Q: What does rev-vdW-DF2 give for a nanosheet of GeSeTe?
A: The work function is 5.2 eV.

Task: estimate the r2SCAN meta-GGA result for orthorhombic Ta₂Mn₃Al in Cmmm, orthorhombic (biaxially strained by -2.4% in the (001) plane).
Answer: net magnetic moment 0.3 μB/atom